Computed values

Formula & Case & Functional & Remark & Infrared intensity per cell, sum of the two in-plane polarizations [km/mol] \\
\hline
α-cristobalite SiO$_{2}$(101) slab bearing 4.9 single silanols (≡Si-OH) per square nanometer of surface & band of the O-H stretch of weakly hydrogen-bonded OH bonded to Si (one mode per cell) at the reacting site before the step O-HfCl3* + NH3 → O-HfCl2(NH2)* + HCl (earlier: HfCl4 binds at O-H and loses Cl as HCl), 1.6 nm² cell & GGA-PBEsol & not checked against measurements; rough, from few k-points & 450 \\